First-principles data

Crystal	Space group	System	Functional	Magnetic moment per atom [μB/atom]
hexagonal intermetallic NiFe	P$\bar{6}$m2	(11$\bar{2}$0) surface plane, film thickness 6.2 Å	DFT (PBE)	1.75
tetragonal intermetallic Fe$_2$CoPd	P4/mmm	(110) surface plane, film thickness 5.7 Å	DFT-LDA	1.95
Fe2Co2PdPtNi2	R3m	-	DFT (PBE)	1.39
SnCr2SiSe6	-	sheet	r2SCAN+rVV10	0.60
rhombohedral ordered Na$_{0.5}$Li$_{0.5}$Sr$_3$IrO$_6$	R32	-	PW91	0.18
cubic vanadium nickel silicide (VNiSi)	F$\bar{4}$3m	(110) surface plane, film thickness 9.6 Å	DFT (PBE)	0.01
hexagonal manganese telluride (MnTe)	P6$_3$/mmc	(11$\bar{2}$0) surface plane, film thickness 8.1 Å	DFT-LDA	1.30
orthorhombic iron nickel boride (FeNiB)	Ima2	(010) surface plane, film thickness 7.5 Å	r2SCAN meta-GGA	0.92